First-principles data

r²SCAN run on BaUO₂F₄ in I4̄ finished: atomic volume = 21.8 Å³/atom
r²SCAN with independent particles and HSE06's gap run on MoSeBr in F4̄3m finished: theoretical maximum solar cell efficiency for a film 50 nm thick = 10.9 %